{"compound": "PbSnO3", "space_group": "R-3c", "system": "at 6 GPa", "method": "DFT-HSE06", "remark": "doubtful: it includes the strain energy of another functional's geometry", "enthalpy with the Fd-3m phase taken as zero [meV atom⁻¹]": -159.6}